DFT results

When tetragonal MnAlSi (I4/mmm) is calculated with r2SCAN, the formation energy per atom is -0.1 eV atom⁻¹.

When tetragonal Ag₁₆GaAl₈B₇S₃₂ (I-4) is calculated with B3LYP, the formation energy per atom is -0.7 eV atom⁻¹.

We ran r2SCAN+rVV10 on cubic Cs₃Co(NO₂)₆ (cesium hexanitrocobaltate(III)) (Fm-3) and found that its formation energy per atom is -0.9 eV atom⁻¹.

When tetragonal ordered Mg₀.₂₅Cd₀.₅Zn₀.₂₅Se (I-4) is calculated with r2SCANh, the formation energy per atom is -1.0 eV atom⁻¹.

When rhombohedral Sc₁₆W₁₅N₄₈S (R3) is calculated with r2SCANh, the formation energy per atom is -1.0 eV atom⁻¹.

We ran r2SCAN on monoclinic NaV₃O₈ (sodium trivanadate) (P2₁/m) and found that its formation energy per atom is -2.5 eV atom⁻¹.

We ran r2SCAN on Heusler Pd₂HfSn and found that its formation energy per atom is -0.7 eV atom⁻¹.

When monoclinic In₇V₈ReO₃₂ (C2/m) is calculated with r2SCAN, the formation energy per atom is -2.2 eV atom⁻¹.